Computed values

ordered SrNiSn0.5Si1.5 [No. 8] | HSEsol | DOS near E_F (about ±0.4 eV): 0.330 states/eV per atom
Hf4Co7Ge6 [Im-3m], V substituting for Co (6-fold site), 7.14% V | WC | DOS near E_F (about ±0.4 eV): 0.525 states/eV per atom
Y8Ge5S [I-4], neutral Y vacancy (3-fold site), 28-atom cell | HSEsol | DOS near E_F (about ±0.4 eV): 0.398 states/eV per atom
BPt2 [No. 194], Li substituting for Pt, 1/16 substitution | HSE12s+SOC | DOS near E_F (about ±0.4 eV): 0.348 states/eV per atom
Au4In5Sn3 [No. 42], neutral vacancy on the Au sublattice, 24-atom host supercell | PBEsol (remark: doubtful) | DOS near E_F (about ±0.4 eV): 0.360 states/eV per atom
Zr2AuGe2 [P4/mbm], Hf substituting for Zr, 1 in 12 | optB88-vdW | DOS near E_F (about ±0.4 eV): 0.421 states/eV per atom
La4InGe [P21/m], neutral La vacancy (next to 2 Ge and 1 In), 24-atom cell | HSE06 | DOS near E_F (about ±0.4 eV): 0.813 states/eV per atom
ordered Hf0.5Zr0.375Ti0.125 [No. 31] | PBEsol | DOS near E_F (about ±0.4 eV): 1.100 states/eV per atom | arithmetic mean of the Voigt and Reuss shear moduli: 43.77 GPa | Young's modulus E in the Hill approximation: 115.6 GPa | Voigt-Reuss-Hill Poisson ratio ν_VRH: 0.321 | v_L (polycrystal): 4.061 km s⁻¹ | transverse wave speed c_T in a polycrystalline solid: 2.085 km s⁻¹
CoSc2Si2 [No. 127], neutral vacancy on the Sc sublattice, 30-atom host supercell | HSEsol | DOS near E_F (about ±0.4 eV): 0.450 states/eV per atom
In2Pd2RhSnY3 [No. 8], neutral antisite Sn on the In sublattice, 27-atom host supercell | LDA | DOS near E_F (about ±0.4 eV): 0.624 states/eV per atom
AuPdTi6 [No. 200] | PBEsol | DOS near E_F (about ±0.4 eV): 1.200 states/eV per atom
As3HfLaZn [No. 11] | OFR2 | DOS near E_F (about ±0.4 eV): 0.130 states/eV per atom
C4Hf4NZr [No. 160] | HSE06 | DOS near E_F (about ±0.4 eV): 0.116 states/eV per atom
Mo6S8Tl [No. 148], Cl substituting for S (3-fold site), 1/16 substitution | v2-sregTM | DOS near E_F (about ±0.4 eV): 0.570 states/eV per atom
Al2Mg3Pd4 [No. 164], neutral antisite Al on the Pd sublattice (8-fold site), 36-atom host supercell | PBEsol | DOS near E_F (about ±0.4 eV): 0.323 states/eV per atom
Ca2NbPt3Ge4 [C222], Si substituting for Ge (site 3 of 3), 1 in 12 | HISS | DOS near E_F (about ±0.4 eV): 0.325 states/eV per atom
Ge6Mn6Y [No. 191], As substituting for Ge (site 2 of 3), 5.56% As-doped | PBEsol | DOS near E_F (about ±0.4 eV): 0.559 states/eV per atom | spin polarization near E_F: 6.75 % | M_tot per cell: 34.03 μ_B | highest spin magnetic moment among all atomic sites: 2.035 μ_B
WAl12 [Im-3] | MS0 (remark: doubtful) | DOS near E_F (about ±0.4 eV): 0.297 states/eV per atom
BiLa6Se5 [No. 12] | PBEsol | DOS near E_F (about ±0.4 eV): 0.565 states/eV per atom | arithmetic mean of the Voigt and Reuss shear moduli: 34.98 GPa | Young's modulus E in the Hill approximation: 90.23 GPa | Voigt-Reuss-Hill Poisson ratio ν_VRH: 0.290 | v_L (polycrystal): 4.120 km s⁻¹ | transverse wave speed c_T in a polycrystalline solid: 2.242 km s⁻¹
Al7Co [No. 10], Ga substituting for Al (site 2 of 5), 1/28 substitution | LDA | DOS near E_F (about ±0.4 eV): 0.463 states/eV per atom
HfZr6Ti5Fe2Se4 [Cm] | mBEEF | DOS near E_F (about ±0.4 eV): 0.744 states/eV per atom
BiPPd4 [No. 8] | SCAN+rVV10 | DOS near E_F (about ±0.4 eV): 0.368 states/eV per atom
BiLa4NP2 [No. 63] | HSE06 | DOS near E_F (about ±0.4 eV): 0.163 states/eV per atom
Mo3NbSe4Te4 [No. 156], I substituting for Te (site 2 of 4), 25% I-doped | HSE06 (remark: doubtful: the average over energy may be far from the value at the Fermi level itself, and can even change the other way) | DOS near E_F (about ±0.4 eV): 0.106 states/eV per atom